DFT results

MoS2 in Pa-3, at 2 GPa | r2SCAN+rVV10 | average DOS within approximately ±0.4 eV of the Fermi level: 0.155 states/eV per atom | max. atomic spin moment m_s: 2.079 μB | enthalpy referenced to the octahedrally coordinated 1T polymorph: 172.7 meV atom⁻¹
monoclinic ordered NbAl0.5Ga0.5 in C2/c, no. 15 | r²SCAN | average DOS within approximately ±0.4 eV of the Fermi level: 0.337 states/eV per atom | energy difference ΔE with respect to the P2/c ordered configuration: 1.849 meV atom⁻¹